Calculated properties

initially clean Mo(110) with 1.2 Br atoms added per nm², recoil ejection of MoBr from the surface, kick along the outward normal to the group MoBr as a whole with ligands that it shared with its neighbours, which has 10 Mo-Mo and 2 Br-Mo bonds to the surface and whose Mo lies 2.09 Å below the highest atom, 0.84 nm² cell at 0 K by r2SCAN → mean length of its Mo–Mo bonds with the surface prior to the kick 2.88 angstrom, average Br-Mo bond length to the surface before the kick 2.72 angstrom, intragroup Mo-Br bond length before the kick 2.66 angstrom, sum of Bader charges over the group's atoms prior to recoil -0.43 e, net atomic charge from Bader analysis of the Mo atom about to be kicked 0.10 e, average net atomic charge (Bader) per Mo atom bonded to it before the recoil is applied 0.02 e